First-principles data

copper molybdate-III, Li_Mo, on 1 of 4 sublattice sites; DFT-PBEsol (remark: not the ground state); N(E) within ~0.4 eV of E_F: 0.335 states/eV per atom; DOS spin polarization near E_F: -14.86 %; net spin magnetisation per cell: 2.981 μ_B; highest spin moment of any atom: 0.841 μ_B
SrLaGe₄ (I-4m2, No. 119), (100)-oriented surface, film 9.0 angstroms in thickness; PET-OMAD-S (machine-learned potential); surface formation energy: 0.6 J m-2
Pt₈PdAl₂ (C2/m, No. 12), (001)-oriented surface, film 17.8 angstroms in thickness; r2SCAN+SOC; electron work function: 5.0 eV
Sc₂AlN₃ (Pmmn, No. 59), Zr_Sc (site 2 of 2), on 1 of 16 sublattice sites; DFT-r2SCAN; calculated widest gap in the density of states around E_F: 0.767 eV; calculated energy separation between the highest filled and lowest empty states: 0.000 eV
HgSbTeI (Cm), (010) surface, 4.2 Å film; rVV10; EA: 3.6 eV
MoPt₄Ni₃ (C2/m, No. 12), neutral v_Ni (next to 4 Mo and 8 Pt), relative to the pure elements, supercell of 32 atoms; vdW-DF2 (remark: doubtful: it includes the strain energy of another functional's geometry); defect formation energy: 0.2 eV
AuGeP2 (I-42d), (110) surface, 3.9 Å film; DFT-r2SCAN; ⟨d_NN⟩: 2.273 Å; vertical distance between the film's topmost and bottommost nuclei: 2.505 Å; minimum distance between any two atoms: 2.244 Å
Ir₅Co₄ (I4/mmm, No. 139), (100)-oriented surface, film 7.8 angstroms in thickness; DFT-r2SCAN (remark: not the ground state); N(E) within ~0.2 eV of E_F: 1.054 states/eV per atom; DOS spin polarization near E_F: -8.01 %; highest spin moment of any atom: 2.152 μ_B
Nb₃Sb (Pm-3n, No. 223), neutral v_Sb, Nb-rich limit, 32-atom supercell; DFT-PBEsol; defect formation energy: 4.3 eV
MoPd₆Zn (P4/mmm, No. 123), neutral Zn_Pd (next to 4 Mo and 8 Pd), relative to the pure elements, supercell of 32 atoms; SG4 (remark: doubtful: it includes the strain energy of another functional's geometry); defect formation energy: -0.1 eV
MgHgTe₂ (Pmn2₁, No. 31), (100)-oriented surface, film 6.9 angstroms in thickness; WC; ionization potential: 5.2 eV
Y2Sc2CSb2 (I4/mmm), (100) surface, 11.1 Å film; DFT-HSE06; calculated E_gap: 0.0 eV